Simulation summary

We ran r²SCAN on ruthenium monosilicide (RuSi) in Pm-3m (under (112)[-1-11] shear, all other stress components relaxed) (remark: not checked against measurements; in r2SCAN an instability sets in before the peak) and found that its γ_eng at τ_peak is 21 %.
When a Be-on-Al substitution neighboring a C-on-N substitution in w-aluminum nitride (lowest-energy structure taken separately for each charge) is calculated with HSE06 (remark: the pair may not be bound; its two charges lie on unlike sites or axes; not checked against measurements), the thermodynamic transition level ε(-1/-2) relative to the valence band maximum at a hydrostatic volumetric strain of -1.5% is 2.882 eV, the thermodynamic transition level ε(-1/-2) relative to the valence band maximum at a hydrostatic volumetric strain of +1.5% is 2.866 eV, the CTL (-1/-2) referenced to the valence band edge, -2% in-plane biaxial strain on (001) is 3.073 eV, the CTL (-1/-2) referenced to the valence band edge, +2% in-plane biaxial strain on (001) is 2.620 eV, the defect level E(-1/-2) − Ev in the most stable orientation, uniaxially stressed along [100] to -1% strain is 2.914 eV and the defect level E(-1/-2) − Ev in the most stable orientation, uniaxially stressed along [100] to +1% strain is 2.828 eV.
When the reaction O-H* + BCl3 + pyridine → O-BCl2* + pyridine·HCl (first ligand exchange) on (101) surface of α-cristobalite SiO2 with 4.9 Q³ silanols per nm² (calculated in a cell of 1.63 square nanometers) is calculated with HSE06-D3(BJ)//r²SCAN+rVV10 with a ωB97M-V cluster correction (remark: r2SCAN+rVV10 missed its lab check on barriers; a higher saddle may lie on the way; the saddle covers only a later part of the step; the saddle covers only part of the step), the reverse activation energy relative to the adsorbed products is 0.04 eV.
We ran ωB97X-D3(BJ) on the vapor-phase ligand metathesis of Al(CH3)2Cl with SiH2I2 giving Al(CH3)ClI and SiH2ICH3 and found that its S(TS) − S(separated reactants) at 298 K and 1 bar on the singlet spin surface is -194.6 J/(mol K) and its ΔZPE‡ (singlet, relative to separated reactants) is 6.7 kJ/mol.
When Nb-site Sb in amorphous NbN (mean across local environments, one per site) is calculated with RPBE on r²SCAN geometries (remark: not checked against measurements; a learned potential made the glass; some hops end in hardly any well; sites were chosen for an easy hop of the host's atom), the jump barrier into an adjacent niobium vacancy is 0.72 eV and the activation energy of the vacancy hop relative to that of Nb itself (difference in barriers minus vacancy binding) is -1.21 eV.
When a W-on-Hf substitution neighboring an O vacancy in ordered Hf0.5Zr0.5O2 in Pc (polar orthorhombic phase, Hf and Zr in alternate (001) planes, charge +1, spin 1/2, on the O site with 2 Hf and 2 Zr at a mean 2.19 Å, about C1 symmetry, nucleus: Zr with 7 O at 2.02 to 2.27 Å, 3.44 Å from the atom with the most spin) is calculated with r²SCAN on HSE06 geometries, the spin density integrated over the atom's Voronoi cell is 0.009 electrons.
We ran r²SCAN molecular dynamics on one impact of a neutral 5 eV Cl atom on clean β-Si3N4 (0001) surface after reconstruction (θ = 0°, aim point 0.1 Å from the topmost Si, impact parameter 0.10 Å to an Si 0.6 Å below the top and 1.66 Å to an N at the top, T = 0 K, depth positive below the host's top atom, negative above) (remark: one trajectory, not a mean) and found that its projectile depth at 119 fs is -1.60 Å, its projectile depth at 161.2 fs is -2.03 Å, its projectile depth at 203.3 fs is -1.84 Å and its projectile depth at 245.4 fs is -1.73 Å.
When the elementary step CH3CCHNCH3* → CH3NCHCCH2* + H* on the Al/Cu-terminated θ-CuAl2(101) surface is calculated with harmonic transition-state theory on RPBE//rev-vdW-DF2 (remark: the surface itself rearranges), the log10 of the forward rate constant in s⁻¹ at 200 °C is -0.1, the log10 of the forward rate constant in s⁻¹ at 300 °C is 2.3 and the log10 of the forward rate constant in s⁻¹ at 400 °C is 3.9.
We ran HSE06 on H at an interstitial site neighboring H at an interstitial site in cubic boron nitride (charge +1, spin 1/2, about C3v symmetry, nucleus: N with 4 B at 1.51 to 1.58 Å, 2.01 Å from the atom with the most spin, mean of 3 alike) (remark: this charge is never the stable one) and found that its smallest-magnitude principal value of the ¹⁴N hyperfine tensor is 3.05 MHz, its ¹⁴N A-tensor eigenvalue of intermediate magnitude is 3.29 MHz, its largest-magnitude principal component of the nitrogen-14 hyperfine interaction is 11.3 MHz and its core-polarization contribution to the ¹⁴N isotropic hyperfine coupling constant is -1.88 MHz.
We ran ωB97X-D3(BJ) on the product complex of the gas-phase ligand exchange MoO2F2 + BCl3 → MoO2ClF + BCl2F (singlet) and found that its separation of the boron and fluorine atoms between which the reaction forms a bond is 1.32 Å and its Mayer bond order (MBO) of the B–F bond created during the reaction is 1.24.
When the reaction Ru(dmbd)(CO)3* + O* → Ru(CH3C(CH2)C(CH2)CH2)(CO)3* + OH* on Ru(10-15) precovered with 5.9 O per nm² (1.69 nm² cell, dmbd: 2,3-dimethylbutadiene) is calculated with r²SCAN+rVV10//rev-vdW-DF2 (remark: the same calculation in rev-vdW-DF2 missed its lab check on clean surfaces' barriers; the search may have missed a lower arrangement of the layer; the clean surface was searched harder than the layer; it binds differently on the clean surface; the clean surface's cell may differ in width), the ΔΔE_TS (covered − clean, each vs. gas phase) is 2.49 eV.
We ran r²SCAN on the V_W–Br complex in tungsten mononitride (WN) in Pm-3m (Br in a W vacancy surrounded by 3 W and 7 N, N host atoms displaced from ideal sites, vacancy creation included, Br supplied by HBr decomposition to H2, removed W to pure W) (remark: not checked against measurements) and found that its energy of solution ΔE_sol (ZPE not included) is 5.26 eV and its zero-point-corrected energy of solution ΔE_sol is 5.27 eV.